Simulation summary

r2SCAN+rVV10 on rescaled r2SCAN geometries gives a phosphorus interstitial defect (Pᵢ) in tungsten (W) (Pm-3n, #223) (under 1 bar each of PH3 and H2, if no compound forms) (remark: not checked against measurements) a log₁₀ solubility of P (P/host atomic ratio) at 100 °C of -51.0, a log₁₀ solubility of P (P/host atomic ratio) at 400 °C of -28.1 and a log₁₀ solubility of P (P/host atomic ratio) at 800 °C of -17.4.
RPBE on rescaled r2SCAN geometries gives interstitial P in Ni3Al (Pm-3m) (under 1 bar each of PH3 and H2, if no compound forms) (remark: not checked against measurements; run without spin, though r2SCAN would give the crystal moments) a log₁₀ solubility of P (P/host atomic ratio) at 100 °C of -4.7 and a log₁₀ solubility of P (P/host atomic ratio) at 400 °C of -2.8.